Computed values

* Ir-Cu-Zn compound IrCu4Zn in Cmmm: r²SCAN mean Ir Bader volume 18.0 Å^3, mean Cu Bader volume 11.3 Å^3, mean Zn Bader volume 10.5 Å^3